Simulation summary

* Al2SiO5 in the amorphous state, reaction Si-O + NH3 → Si-NH2 + H-O of one molecule with one Si-O bond, for a representative 1.66 Å bond between the Si under attack (bound to 4 O) and the leaving-group O (bound to 1 Si and 2 Al, at 106° and 116° to the bond): r2SCAN on r2SCAN+rVV10 geometries (remark: not checked against measurements; a learned potential made the glass; other bonds change too; the search is unsure in glasses with a metal) energy of the pre-reaction complex relative to the gas-phase molecule and the bare glass -0.42 eV
* single gas-phase pair of neutral Cl and Y atoms, lowest-energy spin-unrestricted solution found: scalar-relativistic CCSD(T) (remark: less sure, as one determinant describes the pair poorly; unlike r2SCAN's) number of excess majority-spin electrons at a distance of 1.1 Å 2
* slab of Si(110) whose top-layer atoms are each capped with one H, etch step (*Si)(*SiH)2SiH + H2O(g) → (*Si)(*SiH)SiH(OH) + *SiH2 (H2O breaking the Si-Si chain bond), periodic slab with a lateral area of 1.25 nm²: r2SCAN+rVV10 (remark: its k-points omit Γ, so the gap may be too wide) highest occupied level of the slab relative to the vacuum level before reaction -5.31 eV, vacuum-referenced lowest unoccupied eigenvalue of the slab prior to the step -3.23 eV
* Ge-substituted Pca2₁ Hf0.5Zr0.5O2, 6.25% of cation sites, epitaxially strained to the (111) plane of the polar phase at -1% biaxial strain, in its own lowest-energy orientation, single Hf15Zr15Ge2O64 SQS: r2SCAN+rVV10 (remark: not checked against measurements) film energy relative to the polar orthorhombic phase (Pca2_1) film 0.0 meV per formula unit
* an intermediate of the gas-phase oxidative addition Rh(C2H4)Cp + H2 → RhH2(C2H4)Cp, singlet, with both the old and the new bonds: ωB97X-D3(BJ) entropy relative to the separated reactants at 298 K and 1 bar -124.4 J/(mol K), Hirshfeld partial charge summed over the first reactant's atoms 0.02 e
* reaction Ru(cyclo[C(CH2CH3)CCHCHCH])(EtCp)* → Ru(EtCp)* + cyclo[C(CH2CH3)CCHCHCH]* on Ru(10-15): harmonic transition-state theory on optB88-vdW//rev-vdW-DF2 (remark: the same calculation in rev-vdW-DF2 missed its lab check on barriers; the barrier may be too low, as DFT didn't follow the whole path) log10 of the forward rate coefficient in s⁻¹ at 200 °C 0.8, log10 of the forward rate coefficient in s⁻¹ at 300 °C 2.8, log10 of the forward rate coefficient in s⁻¹ at 400 °C 4.2, base-10 logarithm of the per-site reverse rate constant in s⁻¹ at 300 °C and unit coverages 1.1
* Mg3Pt2Al (Fd-3m), r2SCAN structure: LAK + Boltzmann transport with a constant relaxation time (remark: the same calculation in r2SCAN missed its lab check on Hall coefficients for a constant mean free path) ordinary Hall effect (OHE) coefficient at 295 K (weak field, negative for electrons) -2.83 ×10⁻¹⁰ m³/C
* OH-terminated m-HfO2(-111) (terminal OH: 2.3 nm⁻², bridging OH: 2.3 nm⁻²), F atom (bonded to W, and to Hf of the surface; one of 3 alike) of intact adsorbed WF6, surface coverage 0.76 nm⁻²: HSE06 ΔSCF on r2SCAN+rVV10 geometries (remark: not checked against measurements) EB(F 1s) − EB(F 1s, F bonded to W in WF6 gas) -3.39 eV
* Pd_S in free-standing monolayer 2H-MoS2: r2SCAN+rVV10 (remark: a lower bound, as the guest's own compounds aren't counted; not checked against measurements) ΔEf, neutral charge state, Mo-rich, Pd supplied by fcc Pd 1.46 eV, ΔEf, neutral charge state, S-rich, Pd supplied by fcc Pd 2.84 eV
* orthorhombic nickel monosilicide (NiSi) (Pnma), (101) face, outer planes as cut: Si/Si/Si/Ni at depths of 0.0/0.7/1.4/1.5 Å, axes: 5.2 × 3.4 × 5.6 Å: RPBE//rev-vdW-DF2 (remark: not checked against measurements) γ_surf (at mid-range chemical potentials) 1.84 J/m^2
* H/Si(110) surface, H-covered everywhere but the reaction site, reaction GeCl2(g) → GeCl2* (addition to dangling bonds; the Ge atom bridges the two sites) at two bonded surface atoms (bare Ge and bare Ge), 1.25 nm² slab cell: transition-state theory on HSE06-D3(BJ)//r2SCAN+rVV10 (remark: r2SCAN+rVV10 missed its lab check on barriers; a barrierless path may exist) log10 of the reaction rate per free site in s⁻¹ from the gas at 1 Torr and 1000 °C 4.1, base-10 logarithm of the rate constant (s⁻¹) at 400 °C, with the adsorbed state as the initial state 10.9, base-10 logarithm of the rate constant (s⁻¹) at 600 °C, with the adsorbed state as the initial state 11.2, base-10 logarithm of the rate constant (s⁻¹) at 800 °C, with the adsorbed state as the initial state 11.5, base-10 logarithm of the rate constant (s⁻¹) at 1000 °C, with the adsorbed state as the initial state 11.6
* TaN(100) (cubic, clean, distorted), C atom (bonded to 3 H and C; one of 2 alike) of intact adsorbed iPrOH, surface coverage 0.65 nm⁻²: r2SCAN on r2SCAN+rVV10 geometries (remark: the thin slab distorts; the surface is metastable, as it has a lower form; the hole is probably overscreened in this small cell) QTAIM charge of C in the presence of the core hole, including the hole's charge -1.14 e, adsorbate Bader electron gain in the core-hole state (overstates charge transfer) 0.46
* Ga2O3 in the amorphous state, H atom (of a hydroxyl; nearest O at 0.978 and 1.80 Å; its O has Ga at 1.85 Å (which has 4 O), Ga at 2.10 Å (5 O)) at interstitial H (charge -1; as a hydroxyl; nearest metals Ga at 2.4 Å, Ga at 2.6 Å, Ga at 2.7 Å, Ga at 2.8 Å and Ga at 2.9 Å): LAK on r2SCAN geometries (remark: such values missed their lab check, which had only other elements; a learned potential made the glass; metals trap two of the electrons, and in HSE06 such forms are almost never as stable as charge +1; includes a lasting rearrangement of the glass) quadrupolar coupling C_Q(²H) 0.245 MHz, quadrupolar asymmetry parameter ηQ 0.05
* Ruddlesden-Popper Sr3Ti2O7 with 2 Hf for Ti in 2 formula units, lowest arrangement found, stress-free, space group Cc: DFT (PBEsol) (remark: not checked against measurements) calculated energy band gap 2.41 eV
* amorphous HfO2 between TiN(001) electrodes with 5.2 more O per nm², Hf atom (bonded to 7 O at 2.07 to 2.38 Å and 1 F at 2.61 Å; bonded to the added F; 3.4 Å into the amorphous HfO2 from the electrode's outer plane) at F on O's site (1.9 Å into the amorphous HfO2 from the electrode's outer plane) in a stack: r2SCAN meta-GGA (remark: one small model of the interface; the stack has a lower, rebuilt form) Bader atomic charge QB(Hf) in the electronic ground state 2.76 e, core-hole-induced increase in on-site electron occupation for bands within about 1 eV of EF 0.36
* vapor-phase HI addition to MoOF4 producing Mo(OH)F4I: transition-state theory with Eckart tunneling on ωB97M-V//ωB97X-D3(BJ) (remark: not checked against measurements; may be far slower at low pressure) log10 of the per-collision reaction probability at 100 °C in the high-pressure limit -21.2, log10 of the per-collision reaction probability at 200 °C in the high-pressure limit -17.6, log10 of the per-collision reaction probability at 300 °C in the high-pressure limit -15.2, log10 of the per-collision reaction probability at 400 °C in the high-pressure limit -13.4
* single gas-phase pair of neutral Fe and Ta atoms, lowest-energy spin-unrestricted solution found: scalar-relativistic CCSD(T) (remark: unlike r2SCAN's) number of excess majority-spin electrons at a distance of 0.4 Å 3
* aqueous cleavage of the In-O bond of In(OH)2(H2O)-OZn(OH)(H2O)2 (a cluster model of an oxide of In, Ga, Zn or Sn, such as IGZO or ITO) by oxalic acid, 3 additional explicit water molecules, 1 M etchant, pathway in which the metal first binds the incoming group: r2SCAN-D4/SMD//B3LYP-D4 (remark: this method missed its lab check; the metal has fewer neighbors than in many solids, so may react far more easily than its film; the metal may hold too few waters; ωB97M-V's barriers on metals are below measured ones; forms with a further bridge, which can be much lower, were left out) Δ‡G at 25 °C (greatest increase from the reactants or any preceding local minimum) 40.5 kJ mol⁻¹, log10 of the per-bond transition state theory rate in s⁻¹ at 25 °C in 1 M etchant 5.7
* single Cu adatom on one layer of pseudomorphic Rh on Ir(111): transition-state theory on RPBE with r2SCAN+rVV10's prefactor (remark: not checked against measurements; the added element's arrangement is assumed; only a scale, as the barrier is under 3 kT) single-path hopping rate in the most favorable direction at 250 °C 1.9e+11 s⁻¹, single-path hopping rate in the most favorable direction at 400 °C 3.2e+11 s⁻¹
* a-In–Ga–Zn–O with cation ratio In:Ga:Zn = 2:1:2, O atom (bonded to 2 In, 1 Ga and 1 Zn; 3.52 Å from the defect) at an O vacancy holding one H (charge +1; as H on metal; the missing O was bonded to 2 In and 2 Zn; nearest metals In at 2.1 Å, In at 2.3 Å, Zn at 2.5 Å, Zn at 3.1 Å and In at 3.7 Å): HSE06 on r2SCAN geometries (remark: such values missed their lab check; a learned potential made the glass) electric quadrupole coupling constant C_Q of the O-17 nucleus 1.04 MHz
* t-HfO2 (space group P42/nmc) with uncompensated vacancies on 1.56% of the O sublattice, no applied stress or strain, modeled with a Hf32O63 cell: r2SCAN meta-GGA (remark: not checked against measurements) average ion-clamped dielectric constant ε∞ 4.88
* N on O's site in amorphous In-Ga oxide (In:Ga = 1:2), at an O site originally bonded to Ga at 1.78 Å, In at 2.05 Å, In at 2.12 Å: HSE06 hybrid DFT (remark: a learned potential made the glass; not checked against measurements, and a related check on crystals missed; a single hole may be bound too weakly; one site in one model) (0/-1) CTL below the CBM 0.40 eV, acceptor ionization energy (0/-1) 2.41 eV
* cubic tantalum (Ta) (Im-3m), free-standing 0.94 nm thick (110) film, 4 monolayers, 300 K, transport along [001]: PBEsol on rescaled r2SCAN geometries (remark: not checked against measurements) ballistic Landauer conductance per width 19.2 G₀/nm, ballistic conductance per unit cross-sectional area 1.61 ×10¹⁵ S/m², ballistic conductance per unit area relative to bulk 0.868, σ/σ_bulk in the constant relaxation time approximation with τ = τ_bulk 0.766
* alpha-alumina (R-3c), gold substitutional on aluminum (Au_{Al}), energetically preferred configuration in each charge state: DD-r2SCAN (remark: not checked against measurements) lowest principal value of the defect elastic dipole, q = -2, Fermi energy at the valence-band maximum (expansion positive) 11.8 eV, intermediate principal component of the defect elastic dipole in charge state -2, Fermi energy at the valence-band maximum, positive for a defect that expands the host 37.5 eV, P1 in the -2 charge state for EF = Ev (elastic dipole principal values ordered P1 ≥ P2 ≥ P3, positive for dilatation of the crystal) 37.5 eV